First-principles data

When Co$_3$NiSi$_8$ (Pm$\bar{3}$m) (biaxial ε$_∥$ = -3%, (110) plane) is calculated with GGA-PBE, the volume is 12.4 Å³/atom.
When Al4AsN3 (P-43m) is calculated with r²SCAN, the enthalpy of formation is -1.01 eV atom⁻¹.